crystal; space group; case; theory; remark; result
Ga2Te5; I4/m; temperature: 600, carriers: holes, doping: 19; phonons at Γ and the response to a field (r2SCAN+rVV10); -; "relative permittivity ε_r (static, AMSET input) 22.0; effective polar phonon frequency in energy units 19 meV"
Os2GeSi2; Pbcn; temperature: 300, mass of: Ge, mass: 28.1; Boltzmann equation in r2SCAN, with Ge's mass set to 28.1; -; "average lattice thermal conductivity at 300 K (BTE, r2SCAN) with the atomic mass of one element changed 7.38 W/(m·K); maximum directional κ_L at 300 K from the r2SCAN phonon Boltzmann transport equation with one element's mass modified 9.05 W/(m·K); lattice thermal conductivity along the least conductive direction at 300 K (BTE, r2SCAN, one element's atomic mass modified) 6.50 W/(m·K); ratio of κ_ph along the most conductive direction to that along the least conductive at 300 K with one element assigned a different mass (Boltzmann transport, r²SCAN meta-GGA) 1.39; κ_lat (avg., isotopically pure, 300 K, r2SCAN-BTE, mass of one element modified) 7.48 W/(m·K); mean fractional linewidth ⟨Γ/ω⟩ at T = 300 K from the phonon BTE (r2SCAN, one element assigned a different mass) 1.30 %"
CuPdO2; Pmna, #53; temperature: 300, mass of: O, mass: 40.0; Boltzmann equation in r2SCAN+U, with O's mass set to 40; without scattering by spins; "lattice thermal conductivity along the b axis at 300 K (BTE, r2SCAN+U) with the atomic mass of one element modified 40.50 W/(m·K); c-axis lattice thermal conductivity at 300 K from the Boltzmann transport equation in r2SCAN+U with the atomic mass of one element modified 43.31 W/(m·K)"
(NO)(PF6); P21; -; r2SCAN+rVV10; -; V/N 11.7 Å^3/atom